Calculated properties

[ωB97X-D3(BJ)] gaseous Y(OAc)3⁻, doublet, anion of: tris(acetato)yttrium (remark: the ion is at best metastable): zero-point energy = 4.174 eV